Compound & Symmetry & Method & Mean atomic volume [Å^3/atom] \\
\hline
orthorhombic ordered MoSi0.5Ge0.5 & Cmmm, #65 & r2SCAN-L & 15.1 \\
orthorhombic ordered Sn0.4Si0.1Ge0.5 & Imm2, #44 & DFT-LDA & 26.6 \\
TaPt & Cmcm & DFT-LDA & 16.0 \\
tetragonal KLiCdS2 & I-4m2, #119 & DFT-LDA & 21.3 \\
orthorhombic MgHg2S3 & Immm, #71 & DFT (PBEsol) & 19.6 \\
orthorhombic Mo2AlRh & Cmmm, #65 & HSE06 hybrid DFT & 14.5 \\
trigonal Th2N2Se & P-3m1, #164 & SevenNet-0 (machine-learned potential) & 20.4 \\
tetragonal Cs2NbOCl5 & I4mm, #107 & HSE06 hybrid DFT & 31.8 \\